When Co4SO7 (I-4m2) is calculated with DFT-r2SCAN, the net magnetic moment is 0.00 μB/atom.
We ran DFT (LDA) on cubic dinickel orthosilicate (Fd-3m, No. 227) and found that its net magnetic moment is 0.57 μB/atom.